[DFT-PBE] Nb3S4 (P63/m), neutral S vacancy (6-fold site), 28-atom cell: mean outward shift of the defect site's first shell of neighbours = 0.012 Å, largest shift of a host atom = 0.059 Å